Computed values

Within rev-vdW-DF2, the reaction TiCpCl3* → Ti(cyclo[CCHCHCHCH])Cl3* + H* on Al-terminated Al3Ti(110) precovered with 17.1 H per nm² (1.4 nm² of surface per periodic cell) (remark: this method missed its lab check on clean surfaces' barriers; the layer rearranges into a higher form than its reference, and a lower one may exist; the surface itself rearranges; the search may have missed a lower arrangement of the layer) is found to have a transition-state energy relative to the adsorbed reactant of 1.22 eV.